Computed values

formula, symmetry, case, method, remark, result
molybdenum disilicide, I4/mmm, "silicon atoms randomly occupying molybdenum lattice sites, concentration 10% on the molybdenum sublattice, 3.2 per 100 sites overall", DFT-PBEsol, -, typical distance from Mo to the nearest Mo 3.18 Å; typical distance from Mo to the nearest Si 2.58 Å; typical distance from Si to the nearest Si 2.57 Å
"Sc-doped t-Hf0.5Zr0.5O2 (P42/nmc) with 6.25% cation substitution, 1.56% charge-compensating and 1.56% uncompensated O vacancies per O site", -, "relaxed lattice parameters and positions (zero stress), one Hf15Zr15Sc2O62 SQS, no configurational averaging", DFT-r2SCAN, "the same calculation in r2SCAN+rVV10 missed its lab check; the tetragonal cell is distorted, and is tetragonal only on average; linear only in small fields", mean static permittivity (at fixed strain) 45.2; lowest principal static permittivity (at fixed strain) 19.8; middle principal static permittivity (at fixed strain) 49.9; highest principal static permittivity (at fixed strain) 66.0
the aqueous cleavage of the Ga-N bond of [Ga(OH)3-NH2]⁻ (a cluster model of GaN in an alkali) by H3PO4, -, "3 further explicit waters, etchant at 1 mol/L, a path on which the metal first binds the new group", ωB97M-V/SMD//B3LYP-D4, "this method missed its lab check; the metal has fewer neighbors than in many solids, so may react far more easily than its film; the metal may hold too few waters; ωB97M-V's barriers on metals are below measured ones", gas-phase electronic part of the Gibbs energy barrier at 25 °C -6.3 kJ/mol; continuum solvation part of the Gibbs energy barrier at 25 °C 44.8 kJ/mol; zero-point part of the Gibbs energy barrier at 25 °C -6.0 kJ/mol; thermal enthalpy part of the Gibbs energy barrier at 25 °C -0.9 kJ/mol; entropic (-TΔS) part of the Gibbs energy barrier at 25 °C 1.9 kJ/mol
bare RuAl(110) surface, -, "C atom (in C4H4S; bonded to H and C, and to Al and 2 Ru of the surface) of reacted thiophene (rearranged), surface coverage 1.00 nm⁻²", r2SCAN on r2SCAN+rVV10 geometries, other products may be lower, "Bader charge of C (ground state) -0.66 e; Bader charge of C (with the core hole, counting its charge) -1.20 e; adsorbate's gain of Bader electrons with the core hole (which overstates the charge transfer) 0.98"
aqueous half-reaction [MoO(OH)(H2O)4]²⁺ + e⁻ ⇌ [Mo(OH)3(H2O)3]⁺, -, -, r2SCAN-D4/SMD//B3LYP-D4 with no outer waters and a literature proton hydration energy, the same calculation in ωB97M-V/SMD missed its lab check; the method's mean absolute error on like measurements is 0.26 V, standard reduction potential vs SHE 0.04 V
"dehydrated a-SiO2 (1.4 free OH nm⁻², strained and exposed Si)", -, "reaction [C6H5N]H* + MoCl5 → [C6H5N]MoCl4* + HCl at a full inhibitor layer of aniline (bound by aniline → C6H6N* + H*; 1.4 per nm²), simulation cell cross-section 1.45 nm²", optB88-vdW//r2SCAN+rVV10, not checked against measurements; one patch of a glass that a learned potential made; the slab has a lower form, transition-state energy (relative to the separated reactants) 0.55 eV; activation barrier (from the adsorbed state) 1.77 eV; reaction energy (from the separated reactants to the adsorbed products) -0.52 eV; reaction energy (from the separated reactants to the separated products) -0.06 eV
θ-Al2O3, C2/m, "vacancy of Al next to a vacancy of O, charge +2, spin 3/2, on the Al site with 4 O at a mean 1.77 Å and the O site with 3 Al at a mean 1.83 Å, about Cs symmetry, nucleus: O with 3 Al at 1.75 to 1.85 Å, 2.65 Å from the atom with the most spin, mean of 2 alike", DD-PBE0 on HSE06 geometries, the ground state is unsure, isotropic ¹⁷O hyperfine coupling a -2.59 MHz; axial ¹⁷O hyperfine coupling b (A∥ = a + 2b) -1.47 MHz; quadrupole coupling eQVzz/h of ¹⁷O 3.70 MHz; net spin on the atom (in its Voronoi cell) 0.024 electrons
gas-phase reaction Al(CH3)3 + SiH(OSiH3)3 → Al(Si(OSiH3)3)(CH3)2 + CH4, -, second reactant: a molecular model of a hydride; surface modeled: silica, ωB97X-D3(BJ), -, Al-C distance (reacting bond in the first reactant) 1.96 Å; Al-C Mayer bond order (reacting bond in the first reactant) 1.05; Hirshfeld charge on the Al in the first reactant 0.59 e; H-Si distance (reacting bond in the second reactant) 1.47 Å; H-Si Mayer bond order (reacting bond in the second reactant) 0.97
gaseous Nb(OEt)2, -, name: diethoxoniobium, ωB97M-V//ωB97X-D3(BJ), -, change in the cation's energy on relaxing from the neutral's geometry -0.12 eV; change in the anion's energy on relaxing from the neutral's geometry -0.02 eV
gaseous MoCl4(OMe), -, name: tetrachloro(methoxo)molybdenum, binary-encounter-Bethe (BEB) theory on Hartree-Fock orbitals with an ωB97M-V threshold, not checked against measurements; its ionization threshold is unsure; Hartree-Fock's electronic state may differ from DFT's, "electron-impact ionization rate coefficient (Maxwellian electrons, kT = 2 eV) 3.2e-16 m³/s; electron-impact ionization rate coefficient (Maxwellian electrons, kT = 3 eV) 3.1e-15 m³/s; electron-impact ionization rate coefficient (Maxwellian electrons, kT = 5 eV) 2.3e-14 m³/s; electron-impact ionization rate coefficient (Maxwellian electrons, kT = 10 eV) 1.3e-13 m³/s"
zinc-blende indium phosphide, -, "point defect As(In), charge +2, atom: As with 4 P at 2.37 Å, part of the defect", r2SCAN ΔSCF, "such values missed their lab check; one k-point can split like atoms by about 0.3 eV; less sure, as charge may have moved towards the hole", core-level As 3d binding-energy shift (relative to As on In's site at charge 0) 1.73 eV; final-state (screening) part of the As 3d shift (relative to As on In's site at charge 0) -0.10 eV
"Si(110), with one F on each top Si atom", -, "etch step (*Si)(*SiF)SiF2 + HF(g) → (*Si)SiF3 + *SiHF (HF breaking the Si-Si chain bond; once the site has reacted with 1 F2), 1.25 nm² cell", HSE06-D3(BJ)//r2SCAN+rVV10 with a ωB97M-V cluster correction, r2SCAN+rVV10 missed its lab check on barriers, activation barrier (from the adsorbed state) 1.74 eV; transition-state energy (relative to the separated reactants) 1.47 eV; reverse barrier 2.62 eV; overall barrier (largest rise from any state to a later one) 1.74 eV
isolated TiO2(101) slab of 4 cation layers cleaved from bulk anatase (I41/amd), -, "relaxed in-plane lattice parameters, as-cut surface areas, clean surfaces", r2SCAN+rVV10, this method missed its lab check, "change from the bulk in the spacing between cation layers 1 and 2 (counted from the surface, mean of both faces) 0.5 %; change from the bulk in the spacing between cation layers 2 and 3 (counted from the surface, mean of both faces) -0.2 %"
ligand exchange [CrO2(OH)2] + Cl⁻ + H⁺ ⇌ [CrO2Cl(OH)] + H2O in water, -, -, ωB97M-V/SMD//B3LYP-D4 with no outer waters and a literature proton hydration energy, "not checked against measurements, and ωB97M-V/SMD's mean absolute error on binding constants is 8.1 log units", log10 of the equilibrium constant at 25 °C 1.7; standard Gibbs energy of reaction at 25 °C -9.9 kJ/mol
wurtzite gallium nitride, -, point defect Ce(Ga), DD-RSH-CAM, not checked against measurements, emission width at 300 K (hole capture at charge 0) 0.62 eV
"isolated slab of 3 cation layers cleaved from bulk α-Ga2O3 (corundum, R-3c) along the (11-20) plane", -, "Miller indices referred to a 5.0 × 5.0 × 13.4 Å cell, clean surface", r2SCAN+rVV10, not checked against measurements; it may have no barrier to the lower form; only metastable, surface energy (mean of both faces) 1.93 J/m2; energy relative to the bulk β (C2/m) phase 776.1 meV per cation; energy above the lowest structure found for this film 77 meV per cation; magnitude of the difference between its faces' vacuum levels 0.00 eV